Computed values

At the r²SCAN+D3(BJ) level, a two-dimensional structure of orthorhombic AgPbI$_{3}$ in Cmc2$_{1}$ (2 layers) shows a hole mass (harmonic mean over directions) of 1.294 m_e.
According to BEEF-vdW, a neutral Ag self-interstitial in rhombohedral AuAg$_{12}$Sn$_{6}$ in R$\bar{3}$ (38-atom cell, from the pure elements) (remark: doubtful: it includes the strain energy of another functional's geometry) has a formation energy of 0.50 eV.
According to DFT-LDA, the (110) surface plane of tetragonal Ru$_{4}$FeGa$_{5}$ in P4/mmm (8.4 Å film) has a density of states within about 0.2 eV of the Fermi level of 0.919 states/eV per atom, a spin polarisation near the Fermi level of -4.48 % and a largest spin moment on one atom of 2.291 μB.
At the DFT-LDA level, neutral Sb on the Te site in tetragonal USbTe in P4/nmm (24-atom cell) shows a density of states within about 0.4 eV of the Fermi level of 2.303 states/eV per atom, a spin polarisation near the Fermi level of 82.92 %, a net spin moment of the cell of 18.87 μB and a largest spin moment on one atom of 2.289 μB.
At the GGA-PBEsol level, the (11$\bar{2}$0) surface plane of rhombohedral FePtPdNi in R3m (5.3 Å film) shows a mean distance to the nearest neighbour of 2.488 Å, a distance between the film's outermost nuclei of 4.030 Å and a shortest distance between two atoms of 2.433 Å.
According to r²SCAN, Se incorporated on the Cl sublattice in monoclinic ZnN$_{4}$H$_{8}$Cl$_{2}$ in C2/m (1 in 6) has a net spin moment of the cell of 1 μB and a largest spin moment on one atom of 0.585 μB.
At the HSE level, As incorporated on the O sublattice (site 1 of 4) in Zn$_{2}$SiO$_{4}$-V in Imma (1 in 16) shows a substitution energy of 7.51 eV.
According to r²SCAN, F incorporated on the O sublattice (site 4 of 4) in monoclinic HfSn$_{3}$O$_{8}$ in P2 (1 in 16) has a substitution energy of 0.85 eV.
According to HSE12, Lu incorporated on the Y sublattice in trigonal Y$_{3}$Rh$_{2}$NiIn$_{3}$ in P31m (1 in 9) has a density of states within about 0.4 eV of the Fermi level of 0.461 states/eV per atom.
At the DD-RSH-CAM level, zeta-Nb$_{2}$O$_{5}$ shows a calculated widest gap near the Fermi level of 4.995 eV and a calculated gap between filled and empty levels of 4.995 eV. Experiment gives Nb2O5 (phase not stated) a band gap of 3.49 eV.
At the r²SCAN+SOC level, the (110) surface plane of cubic AuBi in Fm$\bar{3}$m (14.4 Å film) shows a surface energy of 0.54 J/m2.
According to GGA-PBEsol, tetragonal Al$_{4}$P$_{2}$BiAs in I$\bar{4}$ (remark: doubtful) has a static dielectric constant of 12.9.
According to HSE, the (11$\bar{2}$0) surface plane of trigonal HfTiAsP in P$\bar{3}$m1 (3.6 Å film) has a work function of 4.73 eV.
At the HSE06+D3(BJ) level, Pb incorporated on the In sublattice (site 1 of 4) in rhombohedral In$_{4}$Se$_{3}$S in R3m (1 in 16) (remark: doubtful) shows a net spin moment of the cell of 0.500 μB and a largest spin moment on one atom of 0.076 μB.
At the r²SCAN level, a neutral Si vacancy in tetragonal Au$_{5}$AgSi in P4/mmm (28-atom cell, from the pure elements) (remark: doubtful) shows a formation energy of 0.45 eV.
According to GAM, a neutral O vacancy in cubic NaRa$_{2}$O$_{6}$At in Fm$\bar{3}$m (30-atom cell, from the pure elements) (remark: doubtful: it includes the strain energy of another functional's geometry) has a formation energy of 1.80 eV.
According to r²SCAN+rVV10, tetragonal Cr$_{3}$Si$_{4}$ in I4/mmm has a density of states within about 0.4 eV of the Fermi level of 0.356 states/eV per atom.
At the optB86b-vdW level, a two-dimensional structure of monoclinic TaSnPtS$_{6}$ in Cm (2 layers) shows a density of states within about 0.2 eV of the Fermi level of 0.406 states/eV per atom.
According to HSE, Na incorporated on the Ba sublattice (site 2 of 2) in nine-layer rhombohedral BaRuO$_{3}$ (1 in 6) (remark: doubtful: the cell isn't fully relaxed) has a substitution energy of 3.75 eV.
According to GGA-PBEsol, orthorhombic Rb$_{2}$ZnGe in Cmcm has a volume of 33.5 Å³/atom.
At the r²SCAN+rVV10 level, monoclinic CaPb$_{2}$O$_{2}$Cl$_{2}$ in C2/m shows a volume of 22.2 Å³/atom.
According to AM05, neutral In on the Yb site in cubic YbCu$_{4}$In in F$\bar{4}$3m (24-atom cell) has a density of states within about 0.4 eV of the Fermi level of 0.408 states/eV per atom.
At the r²SCAN level, the (100) surface plane of tetragonal Ba$_{2}$Sc$_{2}$Sb$_{2}$P in I4/mmm (7.4 Å film) shows a surface energy of 0.72 J/m2.
At the HISS level, the (11-20) surface of BeZn3Se4 in R3m (7.8 Å film) shows a calculated smallest direct gap of 3.627 eV.